Computed values

According to r2SCAN+rVV10, a shorted TiN/BaTiO3/TiN ferroelectric capacitor (tetragonal P4mm film, all layers (001)-oriented) (16 cation planes thick, ending in TiO2 below and BaO above, rock-salt TiN strained to fit the film, abrupt single-domain model, polarized toward the top interface, planes counted from the interface that the polarization points away from) (remark: not checked against measurements; the electrode is strained by up to 6.1%) has a layer-resolved density of states at EF for cation layer 13 of 0.23 per eV per cation, a layer-resolved density of states at EF for cation layer 14 of 0.0039 per eV per cation, a layer-resolved density of states at EF for cation layer 15 of 0.47 per eV per cation and a layer-resolved density of states at EF for cation layer 16 of 0.012 per eV per cation.

According to r2SCAN+rVV10, a short-circuited SrRuO3/PbTiO3/SrRuO3 (001) capacitor with a tetragonal P4mm film and RuO2-terminated electrodes (17 cation planes thick, ending in PbO, cubic perovskite SrRuO3 strained to fit the film, abrupt single-domain model, with Ba in place of all the outermost cations at its top interface, polarized toward the top interface, planes counted from the interface that the polarization points away from) (remark: not checked against measurements) has a layer-resolved density of states at EF for cation layer 13 of 0.00018 per eV per cation, a layer-resolved density of states at EF for cation layer 14 of 0.019 per eV per cation, a layer-resolved density of states at EF for cation layer 15 of 0.0019 per eV per cation, a layer-resolved density of states at EF for cation layer 16 of 0.13 per eV per cation and a layer-resolved density of states at EF for cation layer 17 of 0.029 per eV per cation.

According to r2SCAN+rVV10, a shorted capacitor of tetragonal (P4mm) BaTiO3 (001) between VN(001) electrodes (17 cation planes thick, ending in BaO, rock-salt VN strained to fit the film, abrupt single-domain model, planes counted from the interface that the polarization points away from) (remark: not checked against measurements) has a layer-resolved density of states at EF for cation layer 13 of 0.0012 per eV per cation, a layer-resolved density of states at EF for cation layer 14 of 0.099 per eV per cation, a layer-resolved density of states at EF for cation layer 15 of 0.0012 per eV per cation, a layer-resolved density of states at EF for cation layer 16 of 0.087 per eV per cation and a layer-resolved density of states at EF for cation layer 17 of 0.024 per eV per cation.

At the r2SCAN+rVV10 level, a shorted TiC/KNbO3/TiC ferroelectric capacitor (tetragonal P4mm film, all layers (001)-oriented) (16 cation planes thick, ending in NbO2 below and KO above, rock-salt TiC strained to fit the film, abrupt single-domain model, polarized toward the top interface, planes counted from the interface that the polarization points away from) (remark: not checked against measurements; the electrode is strained by up to 8.1%) shows a layer-resolved density of states at EF for cation layer 13 of 0.45 per eV per cation, a layer-resolved density of states at EF for cation layer 14 of 0.0078 per eV per cation, a layer-resolved density of states at EF for cation layer 15 of 0.60 per eV per cation and a layer-resolved density of states at EF for cation layer 16 of 0.0088 per eV per cation.

According to r2SCAN+rVV10, a short-circuited SrMoO3/BaTiO3/SrMoO3 (001) capacitor with a tetragonal P4mm film and SrO-terminated electrodes (17 cation planes thick, ending in TiO2, cubic perovskite SrMoO3 strained to fit the film, abrupt single-domain model, planes counted from the interface that the polarization points away from) (remark: not checked against measurements) has a layer-resolved density of states at EF for cation layer 13 of 0.40 per eV per cation, a layer-resolved density of states at EF for cation layer 14 of 0.0060 per eV per cation, a layer-resolved density of states at EF for cation layer 15 of 0.50 per eV per cation, a layer-resolved density of states at EF for cation layer 16 of 0.0055 per eV per cation and a layer-resolved density of states at EF for cation layer 17 of 0.20 per eV per cation.

According to r2SCAN+rVV10, a short-circuited SrNbO3/PbTiO3/SrNbO3 (001) capacitor with a tetragonal P4mm film and SrO-terminated electrodes (17 cation planes thick, ending in TiO2, cubic perovskite SrNbO3 strained to fit the film, abrupt single-domain model, planes counted from the interface that the polarization points away from) (remark: not checked against measurements) has a layer-resolved density of states at EF for cation layer 13 of 1.1 per eV per cation, a layer-resolved density of states at EF for cation layer 14 of 0.013 per eV per cation, a layer-resolved density of states at EF for cation layer 15 of 1.6 per eV per cation, a layer-resolved density of states at EF for cation layer 16 of 0.012 per eV per cation and a layer-resolved density of states at EF for cation layer 17 of 1.1 per eV per cation.

According to r2SCAN+rVV10, a shorted PbTiO3-based FeCAP (P4mm phase, (001) orientation) with Rh(001) electrodes (17 cation planes thick, ending in TiO2, fcc Rh strained to fit the film, abrupt single-domain model, planes counted from the interface that the polarization points away from) (remark: not checked against measurements) has a layer-resolved density of states at EF for cation layer 13 of 0.20 per eV per cation, a layer-resolved density of states at EF for cation layer 14 of 0.0046 per eV per cation, a layer-resolved density of states at EF for cation layer 15 of 0.45 per eV per cation, a layer-resolved density of states at EF for cation layer 16 of 0.030 per eV per cation and a layer-resolved density of states at EF for cation layer 17 of 0.12 per eV per cation.

At the r2SCAN+rVV10 level, a shorted TiN/PbTiO3/TiN ferroelectric capacitor (tetragonal P4mm film, all layers (001)-oriented) (16 cation planes thick, ending in TiO2 below and PbO above, rock-salt TiN strained to fit the film, abrupt single-domain model, polarized away from the top interface, planes counted from the interface that the polarization points away from) (remark: not checked against measurements; the electrode is strained by up to 8.1%) shows a layer-resolved density of states at EF for cation layer 13 of 0.0063 per eV per cation, a layer-resolved density of states at EF for cation layer 14 of 0.62 per eV per cation, a layer-resolved density of states at EF for cation layer 15 of 0.0048 per eV per cation and a layer-resolved density of states at EF for cation layer 16 of 0.084 per eV per cation.

At the r2SCAN+rVV10 level, an MFM capacitor of tetragonal (P4mm) PbTiO3 (001) with its Rh-terminated RhAl(001) top and bottom electrodes shorted (17 cation planes thick, ending in PbO, CsCl-type RhAl strained to fit the film, abrupt single-domain model, planes counted from the interface that the polarization points away from) (remark: not checked against measurements; the electrode is strained by up to 7.8%) shows a layer-resolved density of states at EF for cation layer 13 of 0.00024 per eV per cation, a layer-resolved density of states at EF for cation layer 14 of 0.0012 per eV per cation, a layer-resolved density of states at EF for cation layer 15 of 0.0038 per eV per cation, a layer-resolved density of states at EF for cation layer 16 of 0.033 per eV per cation and a layer-resolved density of states at EF for cation layer 17 of 0.11 per eV per cation.

At the r2SCAN+rVV10 level, an MFM capacitor of tetragonal (P4mm) KNbO3 (001) with its Ru-terminated RuAl(001) top and bottom electrodes shorted (17 cation planes thick, ending in NbO2, CsCl-type RuAl strained to fit the film, abrupt single-domain model, planes counted from the interface that the polarization points away from) (remark: not checked against measurements; the electrode is strained by up to 5.8%) shows a layer-resolved density of states at EF for cation layer 13 of 0.017 per eV per cation, a layer-resolved density of states at EF for cation layer 14 of 0.00066 per eV per cation, a layer-resolved density of states at EF for cation layer 15 of 0.068 per eV per cation, a layer-resolved density of states at EF for cation layer 16 of 0.0063 per eV per cation and a layer-resolved density of states at EF for cation layer 17 of 0.11 per eV per cation.

According to r2SCAN+rVV10, a shorted capacitor of tetragonal (P4mm) KNbO3 (001) between VN(001) electrodes (17 cation planes thick, ending in NbO2, rock-salt VN strained to fit the film, abrupt single-domain model, planes counted from the interface that the polarization points away from) (remark: not checked against measurements) has a layer-resolved density of states at EF for cation layer 13 of 0.33 per eV per cation, a layer-resolved density of states at EF for cation layer 14 of 0.0051 per eV per cation, a layer-resolved density of states at EF for cation layer 15 of 0.41 per eV per cation, a layer-resolved density of states at EF for cation layer 16 of 0.0066 per eV per cation and a layer-resolved density of states at EF for cation layer 17 of 0.38 per eV per cation.

According to r2SCAN+rVV10, a shorted BaTiO3-based FeCAP (P4mm phase, (001) orientation) with Pt(001) electrodes (17 cation planes thick, ending in TiO2, at -1% biaxial strain, fcc Pt strained to fit the film, abrupt single-domain model, planes counted from the interface that the polarization points away from) (remark: not checked against measurements) has a layer-resolved density of states at EF for cation layer 13 of 0.10 per eV per cation, a layer-resolved density of states at EF for cation layer 14 of 0.0022 per eV per cation, a layer-resolved density of states at EF for cation layer 15 of 0.25 per eV per cation, a layer-resolved density of states at EF for cation layer 16 of 0.015 per eV per cation and a layer-resolved density of states at EF for cation layer 17 of 0.17 per eV per cation.